HSE06 + one-dimensional multiphonon theory predicts that silicon-site beryllium in 4H-CSi (Si(h) site, total magnetization 2 μ_B (q = 0) and 1 μ_B (q = -1)) (remark: the spin is unsure; the carrier changes its orbital on the way; from an extrapolated curve; near or past the s-wave limit, so it only shows fast capture; such values missed their lab check badly, and real capture can be far faster) has a direct MPE hole capture cross section at 300 K (initial charge -1) of 1.6e-12 cm², a direct MPE hole capture cross section at 150 K (initial charge -1) of 3.2e-12 cm², a direct MPE hole capture cross section at 450 K (initial charge -1) of 1e-12 cm², a hole capture coefficient C_p at 300 K by direct multiphonon capture, initial charge state -1 of 1.5e-05 cm³/s and an activation energy of the hole capture cross section near 300 K for charge state -1 of -0.03 eV. DD-r2SCAN + one-dimensional multiphonon theory with HSE06 coupling gives an yttrium substitutional in diamond cubic Si (Fd-3m, #227) (N↑ − N↓ equivalent to 0 μB at q = +1 and 1 μB at q = 0) (remark: such values missed their lab check badly, and real capture can be far faster) a direct MPE hole capture cross section at 300 K (initial charge 0) of 3.3e-15 cm². r2SCAN + one-dimensional multiphonon theory with HSE06 coupling predicts that a vacancy of N in wurtzite AlN (P63mc) (net spin 0 μB at charge +1 and 1 μB at charge 0) (remark: from an extrapolated curve; other routes probably dominate; such values missed their lab check badly, and real capture can be far faster) has an electron capture cross section by direct multiphonon emission at 300 K for the defect in charge state +1 of 1.5e-15 cm². HSE06 + one-dimensional multiphonon theory predicts that Fe on Hf's site in monoclinic HfO2 (P21/c) (net spin 5 μB at charge +1 and 4 μB at charge 0) (remark: the spin is unsure; the host also self-traps holes; from an extrapolated curve; near or past the s-wave limit, so it only shows fast capture; such values missed their lab check badly, and real capture can be far faster) has a direct MPE hole capture cross section at 300 K (initial charge 0) of 8.4e-15 cm², a direct MPE hole capture cross section at 150 K (initial charge 0) of 7.9e-15 cm², a direct MPE hole capture cross section at 450 K (initial charge 0) of 8.7e-15 cm², a hole capture coefficient C_p at 300 K by direct multiphonon capture, initial charge state 0 of 5.6e-08 cm³/s and an activation energy of the hole capture cross section near 300 K for charge state 0 of 0.00 eV. DD-r2SCAN + one-dimensional multiphonon theory with HSE06 coupling predicts that the vacancy–vacancy complex (v_In–v_O) in GaInO4Zn (P2/m, #10) (ordered cations, In-site coordination 6 O (2.19 Å mean) and O-site coordination 3 In + 1 Zn (2.12 Å mean), magnetic moment 1 μB at charge 0 and 0 μB at charge -1) (remark: such values missed their lab check badly, and real capture can be far faster) has an electron capture cross section by direct multiphonon emission at 300 K for the defect in charge state 0 of 4.2e-18 cm². DD-r2SCAN + one-dimensional multiphonon theory with HSE06 coupling predicts that the vacancy–hydrogen complex (v_N–H_i) in wurtzite GaN (P6_3mc, #186) (N↑ − N↓ equivalent to 1 μB at q = +1 and 0 μB at q = 0) (remark: one charge is never the lowest (negative U); such values missed their lab check badly, and real capture can be far faster) has a direct MPE hole capture cross section at 300 K (initial charge 0) of 5.2e-20 cm². HSE06 + one-dimensional multiphonon theory gives hafnium-site tungsten in ordered Hf0.5Zr0.5O2 (Pc, #7) (N↑ − N↓ equivalent to 1 μB at q = +1 and 2 μB at q = 0) (remark: other routes probably dominate; such values missed their lab check badly, and real capture can be far faster) an electron capture cross section by direct multiphonon emission at 300 K for the defect in charge state +1 of 6.1e-19 cm², an electron capture cross section by direct multiphonon emission at 150 K for the defect in charge state +1 of 4.2e-19 cm², an electron capture cross section by direct multiphonon emission at 450 K for the defect in charge state +1 of 1.4e-18 cm², an electron capture coefficient C_n at 300 K by direct multiphonon capture, initial charge state +1 of 5.3e-12 cm³/s and an E_a of the electron capture cross section around 300 K, defect initially in charge state +1 of 0.04 eV. r2SCAN + one-dimensional multiphonon theory with HSE06 coupling gives Rh on Zn's site in wurtzite ZnO (P63mc) (net spin 1 μB at charge +2 and 2 μB at charge +1) (remark: such values missed their lab check badly, and real capture can be far faster) a direct MPE hole capture cross section at 300 K (initial charge +1) of 1.3e-19 cm². DD-r2SCAN + one-dimensional multiphonon theory with HSE06 coupling gives the magnesium–vacancy complex (Mg_Si–v_N) in β-N4Si3 (nitrogen site having 3 silicon neighbours, mean distance 1.74 Å, excess of spin-up over spin-down worth 1 μB at charge -2 and 0 μB at charge -3) (remark: the pair isn't bound at some charges; other routes probably dominate; the repulsion is overstated; such values missed their lab check badly, and real capture can be far faster) an electron capture cross section by direct multiphonon emission at 300 K for the defect in charge state -2 of 5.1e-23 cm². HSE06 + one-dimensional multiphonon theory gives silicon-site iridium in alpha-quartz O2Si (P3_221, #154) (N↑ − N↓ equivalent to 0 μB at q = +1 and 1 μB at q = 0, higher-lying local minimum at q = 0) (remark: such values missed their lab check badly, and real capture can be far faster) a direct MPE hole capture cross section at 300 K (initial charge 0) of 9.9e-19 cm², a direct MPE hole capture cross section at 150 K (initial charge 0) of 6.3e-19 cm², a direct MPE hole capture cross section at 450 K (initial charge 0) of 1.9e-18 cm², a hole capture coefficient C_p at 300 K by direct multiphonon capture, initial charge state 0 of 5.6e-12 cm³/s and an activation energy of the hole capture cross section near 300 K for charge state 0 of 0.03 eV. HSE06 + one-dimensional multiphonon theory predicts that oxygen-site bromine in corundum (Al2O3) (N↑ − N↓ equivalent to 2 μB at q = +3 and 1 μB at q = +2) (remark: one charge is never the lowest (negative U); the spin is unsure; the repulsion is overstated; such values missed their lab check badly, and real capture can be far faster) has a direct MPE hole capture cross section at 300 K (initial charge +2) of 4.7e-23 cm², a direct MPE hole capture cross section at 450 K (initial charge +2) of 3.6e-22 cm², a hole capture coefficient C_p at 300 K by direct multiphonon capture, initial charge state +2 of 3.8e-16 cm³/s and an activation energy of the hole capture cross section near 300 K for charge state +2 of 0.14 eV. r2SCAN + one-dimensional multiphonon theory with HSE06 coupling predicts that indium-site chromium in bixbyite In2O3 (In site surrounded by 6 O atoms averaging 2.19 Å away, m_tot(q = +1) = 2 μB, m_tot(q = 0) = 3 μB, q = 0 not in its ground-state configuration) (remark: other routes probably dominate; such values missed their lab check badly, and real capture can be far faster) has an electron capture cross section by direct multiphonon emission at 300 K for the defect in charge state +1 of 5.3e-18 cm². r2SCAN + one-dimensional multiphonon theory with HSE06 coupling predicts that a nickel substitutional in diamond (C) (N↑ − N↓ equivalent to 0 μB at q = +2 and 1 μB at q = +1) (remark: the carrier changes its orbital on the way; such values missed their lab check badly, and real capture can be far faster) has a direct MPE hole capture cross section at 300 K (initial charge +1) of 5.7e-19 cm². r2SCAN + one-dimensional multiphonon theory with HSE06 coupling gives oxygen-site phosphorus in B1 MgO (N↑ − N↓ equivalent to 1 μB at q = 0 and 0 μB at q = -1) (remark: the carrier changes its orbital on the way; from an extrapolated curve; other routes probably dominate; such values missed their lab check badly, and real capture can be far faster) a direct MPE hole capture cross section at 300 K (initial charge -1) of 1.9e-18 cm². HSE06 + one-dimensional multiphonon theory gives gallium-site ruthenium in zinc-blende AsGa (N↑ − N↓ equivalent to 0 μB at q = +1 and 1 μB at q = 0) (remark: from an extrapolated curve; other routes probably dominate; such values missed their lab check badly, and real capture can be far faster) an electron capture cross section by direct multiphonon emission at 300 K for the defect in charge state +1 of 1.9e-21 cm², an electron capture cross section by direct multiphonon emission at 150 K for the defect in charge state +1 of 1.8e-24 cm², an electron capture cross section by direct multiphonon emission at 450 K for the defect in charge state +1 of 7.6e-20 cm², an electron capture coefficient C_n at 300 K by direct multiphonon capture, initial charge state +1 of 8.9e-14 cm³/s and an E_a of the electron capture cross section around 300 K, defect initially in charge state +1 of 0.26 eV. DD-r2SCAN + one-dimensional multiphonon theory with HSE06 coupling predicts that Cr on Zr's site in monoclinic ZrO2 (P21/c) (net spin 2 μB at charge 0 and 3 μB at charge -1) (remark: the host also self-traps holes; near or past the s-wave limit, so it only shows fast capture; depends on where the coupling is taken; such values missed their lab check badly, and real capture can be far faster) has a direct MPE hole capture cross section at 300 K (initial charge -1) of 4.2e-15 cm². HSE06 + one-dimensional multiphonon theory predicts that gallium-site copper in beta-Ga2O3 (gallium site having 6 oxygen neighbours, mean distance 2.00 Å, excess of spin-up over spin-down worth 2 μB at charge 0 and 1 μB at charge -1) (remark: from an extrapolated curve; depends on where the coupling is taken; such values missed their lab check badly, and real capture can be far faster) has an electron capture cross section by direct multiphonon emission at 300 K for the defect in charge state 0 of 2.3e-19 cm², an electron capture cross section by direct multiphonon emission at 150 K for the defect in charge state 0 of 1.1e-19 cm², an electron capture cross section by direct multiphonon emission at 450 K for the defect in charge state 0 of 6e-19 cm², an electron capture coefficient C_n at 300 K by direct multiphonon capture, initial charge state 0 of 5.1e-12 cm³/s and an E_a of the electron capture cross section around 300 K, defect initially in charge state 0 of 0.05 eV.